Computed values

r2SCAN+U+rVV10 gives CoPtI₆ [#5] a theoretical lowest direct bandgap of 1.00 eV.

r2SCAN+U predicts that Sr₇Mn₃F₂₀ [#166] has a theoretical lowest direct bandgap of 4.15 eV.